Simulation summary

amorphous-phase HfO₂, reaction Hf-O + H2 → Hf-H + H-O of one molecule with one Hf-O bond, at one 1.91 Å bond picked for a low product, with the attacked Hf bonded to 6 O, and the leaving O to 2 Hf at an angle of 140° to the bond, in the product | r²SCAN+rVV10 (remark: a learned potential made the glass; the attacked bond doesn't fully break) | distance of the departing oxygen atom from the attacked hafnium atom: 2.04 angstrom | r(Hf_attacked–H_mol) for the molecule's attacking atom: 2.02 angstrom | internuclear distance r between the attacking and transferred H atoms of the molecule: 3.25 angstrom | distance of the transferred hydrogen atom from the leaving oxygen atom: 1.01 angstrom